Calculated properties

| Compound | Symmetry | Case | Functional | Result |
|---|---|---|---|---|
| Ca2Ir2Sn | #15 | - | r2SCAN | DOS at the Fermi level 0.18 per eV per atom |
| ScHfRuRh | #99 | Mössbauer hyperfine parameters of 99Ru | r2SCAN | chemical isomer shift of Ru relative to ruthenium metal -0.09 mm/s; electric quadrupole interaction parameter eQV_zz for ruthenium 0.18 mm/s; electric field gradient V_zz at Ru 2.30 ×10²¹ V/m²; Ru quadrupolar asymmetry parameter η_Q 0.00 |
| Sc6MgAl2 | P42/mnm | - | r2SCAN | saturation magnetisation μ_0M_s 0.16 T; spin polarization ratio at the Fermi level 20 % |
| Pt2AuZn2 | #127 | - | r2SCAN | orbital-resolved DOS at E_F for Pt 5d (eV⁻¹ per Pt atom) 0.19; orbital-resolved DOS at E_F for Au 5d (eV⁻¹ per Au atom) 0.071; orbital-resolved DOS at E_F for Zn 3d (eV⁻¹ per Zn atom) 0.010 |
| KHg2ZnF8 | #2 | - | r2SCAN | saturation magnetisation μ_0M_s 0.063 T; spin polarization ratio at the Fermi level -82 % |
| Sc2AlF9 | #164 | - | r2SCAN | average electron effective mass 5.00 m_e |
| YTa3O9 | #11 | - | r2SCAN | band gap pressure coefficient 25.4 meV/GPa; theoretical volumetric deformation potential of the energy gap -3.78 eV; theoretical direct-gap volume deformation potential a_V -2.19 eV; modulus of hydrostatic compression 149 GPa |
| Ba2H2BrCl | P4mm | - | r2SCAN | average electron effective mass 0.55 m_e |
| Ca3Mg2Ga4 | #12 | - | r2SCAN | average volume per atom 24.0 Å³ per atom |
| FeVSe4 | P21/m | - | r²SCAN+rVV10 | average volume per atom 20.4 Å³ per atom |
| CsCuZn2Cl6 | C2/c | - | r²SCAN+rVV10 | hole effective mass along [001] 9.6 m_e |
| bismuth manganite | #9 | - | r²SCAN+U | DOS at the Fermi level 0.072 per eV per atom |